Task: estimate the DFT-LDA result for As2CaIn2O7 (#155).
Answer: mean electronic relative permittivity 3.608 and long-wavelength refractive index (mean over directions) 1.899

Q: What does r2SCAN meta-GGA give for SrUO4 (R-3m)?
A: The mean electronic relative permittivity is 5.635, the long-wavelength refractive index (mean over directions) is 2.374 and the birefringence (extraordinary less ordinary index) is -0.372.